First-principles data

Q: What does HSE06 give for a Re dopant on a Ti site (ReTi) in rutile titania (P42/mnm, no. 136) (charge 0, spin 3/2, about D2h symmetry, nucleus: Ti with 6 O at 1.93 to 1.99 Å, 3.58 Å from the atom with the most spin, mean of 4 alike) (remark: not checked against measurements)?
A: The e²qQ/h of ⁴⁷Ti is -19.7 MHz and the nuclear quadrupole coupling asymmetry η is 0.44.

Task: estimate the HSE06 result for a pair made of a B dopant on a Mg site and a Ti dopant on a Mg site (BMg–TiMg) in rock-salt magnesia (charge +1, spin 1, about C1 symmetry, nucleus: Ti with 6 O at 2.08 to 2.25 Å, part of the defect and with the most spin) (remark: not checked against measurements).
Answer: e²qQ/h of ⁴⁷Ti -22.0 MHz and nuclear quadrupole coupling asymmetry η 0.13